Calculated properties

Formula, Symmetry, System, Theory, Remark, "Change in the relaxed work of separation per Ga atom (its segregation energy from the crystal to the new surface, negative if it embrittles) [eV]", Relative change in the relaxed work of separation (from the pure crystal's) [%]
Ir, "Fm-3m, no. 225", "(111) cleavage through a layer of substitutional Ga on Ir sites, Ga areal density 3.91 nm⁻², i.e. 1 per 4 in-plane primitive cells, uncharged cell, interlayer spacing 2.22 Å at the cut", r²SCAN+rVV10 on r²SCAN geometries, the same calculation in r2SCAN missed its lab check, -0.61, -6.5